Simulation summary

Q: What does r2SCAN give for LaRu₂PN (space group Cmcm, #63)?
A: The lightness in the CIE L*a*b* color space is 78, the a* value is 0.00, the b* is 6 and the metric chroma C*_ab is 6.

Q: What does r2SCAN give for V₅Mo₄ (space group I4/mmm, #139)?
A: The lightness in the CIE L*a*b* color space is 82, the a* value is -2, the b* is 2 and the metric chroma C*_ab is 3.

Task: estimate the r2SCAN result for Ni₈Ge₂Si (space group C2/m, #12).
Answer: lightness in the CIE L*a*b* color space 78, a* value 2, b* 7 and metric chroma C*_ab 7

Q: What does r2SCAN give for MgPd₆Ga (space group Cmmm, #65)?
A: The lightness in the CIE L*a*b* color space is 82, the a* value is 0.00, the b* is 5 and the metric chroma C*_ab is 5.

Q: What does r2SCAN give for Sc₅O₇ (space group C2/m, #12)?
A: The lightness in the CIE L*a*b* color space is 30, the a* value is 6, the b* is -8 and the metric chroma C*_ab is 10.

Task: estimate the r2SCAN result for FePdPtAu (space group P4mm).
Answer: lightness in the CIE L*a*b* color space 82, a* value 1, b* 0.00 and metric chroma C*_ab 1

Q: What does r2SCAN give for FePt (space group I41/amd)?
A: The lightness in the CIE L*a*b* color space is 80, the a* value is 3, the b* is -3 and the metric chroma C*_ab is 4.

Q: What does r2SCAN give for Th₆TcIn₂ (space group P-62m, #189)?
A: The lightness in the CIE L*a*b* color space is 85, the a* value is 1, the b* is 3 and the metric chroma C*_ab is 3.

Q: What does r2SCAN give for CaPtInSn (space group Cmc2₁, #36)?
A: The lightness in the CIE L*a*b* color space is 76, the a* value is 3, the b* is -4 and the metric chroma C*_ab is 5.

Q: What does r2SCAN give for Y₂Mg₂Zn₁₅ (space group R-3m, #166)?
A: The lightness in the CIE L*a*b* color space is 84, the a* value is -1, the b* is -3 and the metric chroma C*_ab is 3.

Task: estimate the r2SCAN result for SrRhAuGa₂ (space group P4/nmm, #129).
Answer: lightness in the CIE L*a*b* color space 84, a* value -4, b* 8 and metric chroma C*_ab 9

Q: What does r2SCAN give for YGaSi (space group Imma, #74)?
A: The lightness in the CIE L*a*b* color space is 78, the a* value is -1, the b* is 1 and the metric chroma C*_ab is 2.

Task: estimate the r2SCAN result for HgCd₂ (space group I4/mmm, #139).
Answer: lightness in the CIE L*a*b* color space 91, a* value 0.00, b* -4 and metric chroma C*_ab 5

Q: What does r2SCAN give for CaMgPd₂In₄ (space group Amm2, #38)?
A: The lightness in the CIE L*a*b* color space is 81, the a* value is 0.00, the b* is 1 and the metric chroma C*_ab is 1.

Task: estimate the r2SCAN result for Sr₃ZnIn₂ (space group Cmmm, #65).
Answer: lightness in the CIE L*a*b* color space 82, a* value 0.00, b* 1 and metric chroma C*_ab 1

Q: What does r2SCAN give for YMg₃Rh₈ (space group R3m, #160)?
A: The lightness in the CIE L*a*b* color space is 87, the a* value is 0.00, the b* is 4 and the metric chroma C*_ab is 4.

Task: estimate the r2SCAN result for SrPt₂ZnSi₂ (space group P-3m1, #164).
Answer: lightness in the CIE L*a*b* color space 80, a* value 0.00, b* 11 and metric chroma C*_ab 11

Q: What does r2SCAN give for ZrFeSi2 (space group Pnma)?
A: The lightness in the CIE L*a*b* color space is 79, the a* value is 1, the b* is 4 and the metric chroma C*_ab is 4.

Q: What does r2SCAN give for Pt₂Ag₇Au₂ (space group C2/m, #12)?
A: The lightness in the CIE L*a*b* color space is 82, the a* value is 1, the b* is 4 and the metric chroma C*_ab is 4.

Task: estimate the r2SCAN result for Ho₃Ni₆Si₂ (space group Im-3m, #229).
Answer: lightness in the CIE L*a*b* color space 85, a* value -5, b* 15 and metric chroma C*_ab 16

Task: estimate the r2SCAN result for CaLa3Pd8 (space group R3m).
Answer: lightness in the CIE L*a*b* color space 76, a* value 4, b* -1 and metric chroma C*_ab 5

Q: What does r2SCAN give for Sr₂MgPd₄Ga₃ (space group P-4m2, #115)?
A: The lightness in the CIE L*a*b* color space is 86, the a* value is -2, the b* is 13 and the metric chroma C*_ab is 13.

Task: estimate the r2SCAN result for Sr₂Zn₅Sn₃ (space group P4mm, #99).
Answer: lightness in the CIE L*a*b* color space 80, a* value -2, b* 1 and metric chroma C*_ab 2

Task: estimate the r2SCAN result for Y₂Ge₃ (space group P4/mbm, #127).
Answer: lightness in the CIE L*a*b* color space 78, a* value 4, b* 3 and metric chroma C*_ab 5

Task: estimate the r2SCAN result for Mn₂Fe₂Co₂GaAl (space group P-4m2, #115).
Answer: lightness in the CIE L*a*b* color space 79, a* value -8, b* 10 and metric chroma C*_ab 13

Task: estimate the r2SCAN result for TiTa₃Fe₄ (space group P4/mmm, #123).
Answer: lightness in the CIE L*a*b* color space 78, a* value 2, b* 0.00 and metric chroma C*_ab 2

Task: estimate the r2SCAN result for BaMg₂RuGa (space group P4/mmm, #123).
Answer: lightness in the CIE L*a*b* color space 65, a* value -4, b* -3 and metric chroma C*_ab 5

Q: What does r2SCAN give for Ca₂YAl (space group P4mm, #99)?
A: The lightness in the CIE L*a*b* color space is 81, the a* value is 3, the b* is 10 and the metric chroma C*_ab is 10.

Task: estimate the r2SCAN result for Y₃Pd₂PtSn₃ (space group P-62m, #189).
Answer: lightness in the CIE L*a*b* color space 74, a* value 5, b* 1 and metric chroma C*_ab 5

Q: What does r2SCAN give for Np₂MnIr₃ (space group R-3m, #166)?
A: The lightness in the CIE L*a*b* color space is 81, the a* value is 2, the b* is 4 and the metric chroma C*_ab is 5.

Task: estimate the r2SCAN result for YMg₇ (space group Fm-3m, #225).
Answer: lightness in the CIE L*a*b* color space 85, a* value 2, b* -1 and metric chroma C*_ab 3

Task: estimate the r2SCAN result for BiCrS₂ (space group R-3m, #166).
Answer: lightness in the CIE L*a*b* color space 71, a* value -2, b* 1 and metric chroma C*_ab 3